First-principles data

[RPBE//rev-vdW-DF2] the reaction H2O2* → OOH* + H* on Mo(110) (remark: only an estimate, as no saddle converged; a reactant or product has no intact minimum): transition-state energy referenced to the vapor-phase reactant = -0.27 eV